Calculated properties

amorphous InGaZnO4, In atom (with a share of the trapped electrons; neighbours O at 2.18, 2.18, 2.27 and 2.27 Å; H at 2.28 Å; nearest metal Zn at 2.86 Å; 1.87 Å from the defect) at an O vacancy holding one H (charge -1; as H on metal; the missing O was bonded to 1 In, 1 Ga and 1 Zn; nearest metals In at 1.9 Å, Ga at 2.1 Å, Zn at 2.1 Å, Ga at 2.8 Å and Ga at 3.2 Å) by HSE06 ΔSCF on r2SCAN geometries (remark: not checked against measurements; a learned potential made the glass; it may ionize in a larger cell; metals trap two of the electrons, and in HSE06 such forms are almost never as stable as charge +1; without the cell's charged background, about 0.2 eV higher per unit of positive charge) => In 3d XPS binding energy shift vs. the mean over In atoms in the defect-free film -1.14 eV